Calculated properties

Crystal & Space group & experimental value & Theory & Remark & Result \\
\hline
FeK$_2$F$_5$ & Pnma & FeK2F5 (Pna21): Curie-Weiss temperature -125 K (approximate value) & r²SCAN+U & - & mean field temperature 138 K; Curie Weiss temperature -142 K; magnon bandwidth 14 meV; fastest magnon speed 6.0 km/s; slowest magnon speed 0.30 km/s \\
Nb4AuC3 & P63/mmc & - & r2SCAN & - & plasma frequency 3.85 eV; rms Fermi velocity 3.96 ×10⁵ m/s; resistivity times mean free path 14.2 ×10⁻¹⁶ Ω m²; lowest plasma frequency 2.73 eV; highest plasma frequency 4.30 eV; resistivity times mean free path along best axis 11.6 ×10⁻¹⁶ Ω m² \\
C$_8$H$_{14}$INO$_2$Si & P2$_1$ & - & r²SCAN+rVV10 & - & energy above hull 242 meV/atom; cohesive energy 4.44 eV/atom; density 1.88 g/cm³; formation energy with spin-orbit coupling -0.326 eV/atom \\
Zn$_3$LaAs$_3$ & P6$_3$/m & - & r²SCAN+rVV10 & - & band centre from the valence band top (filled shells, As 4s) -11.09 eV; electrons per atom (filled shells, As 4p) 4.4; band centre from the valence band top (filled shells, As 4p) -2.84 eV \\
zinc-blende AlP & - & bulk modulus 95 GPa & r2SCAN & - & bulk modulus 90 GPa \\
C8H8HoNO9 & P-1 & - & r²SCAN+rVV10 shifted to the HSE06 gap & 4f levels left out & onset of direct absorption at 1 per μm 3.94 eV; computed onset above band gap 0.10 eV; onset of direct absorption at 10 per μm 4.01 eV; direct absorption at 589 nm 0.00 per μm; efficiency of an ideal solar cell 0.5 μm thick by direct absorption 0.1 % \\
PtRuY$_4$ & C2/c & - & r2SCAN & - & permittivity at 633 nm (ε1) 0.52; permittivity at 633 nm (ε2) 15 \\
NiGdGe & Pnma & - & r2SCAN & - & shear modulus 58.0 GPa; Young's modulus 147 GPa; Poisson ratio 0.27; density 8.87 g/cm³; hydrostatic bulk modulus 104 GPa; universal anisotropy index 0.25 \\
Ni$_2$LaCaP$_2$ & P-3m1 & - & r2SCAN & - & volume 18.4 Å³ per atom \\
CH$_4$O$_7$P$_2$Pu & P-1 & - & r²SCAN+rVV10 & - & mean Bader basin volume (Pu) 15.9 Å³; mean Bader basin volume (H) 3.7 Å³; mean Bader basin volume (C) 12.3 Å³; mean Bader basin volume (P) 3.4 Å³; mean Bader basin volume (O) 15.8 Å³ \\
C$_{11}$H$_{16}$Cl$_2$HgN$_4$ & P-1 & - & r²SCAN+rVV10 & - & mean Bader basin volume (N) 11.1 Å³; mean Bader basin volume (H) 6.4 Å³; mean Bader basin volume (Hg) 21.9 Å³; mean Bader basin volume (C) 9.7 Å³; mean Bader basin volume (Cl) 31.7 Å³ \\
Ru2MoGe & P4/mmm & - & r2SCAN & - & reflectance (450 nm) 56 %; reflectance (550 nm) 58 %; reflectance (633 nm) 62 %; reflectance (650 nm) 63 % \\
La3Ru3Ga & Cmcm & - & r2SCAN & - & formation energy -0.34 eV per atom \\
Eu$_2$CeSi$_4$ & Immm & - & r2SCAN & - & mean interband ε2 from 800 to 2500 nm 29 \\
Sn$_2$GaV$_5$ & I4/mcm & - & r2SCAN & - & magnetic moment 0.00 μB per atom \\
Ir$_3$Te$_2$Se$_6$ & R-3 & - & r2SCAN & metallic, and in good metals electrons carry most of the heat & bulk over shear modulus 1.50; longitudinal sound speed 4.21 km/s; transverse sound speed 2.50 km/s; mean sound speed 2.77 km/s; Debye temperature 296 K; minimum lattice thermal conductivity 0.66 W/(m K) \\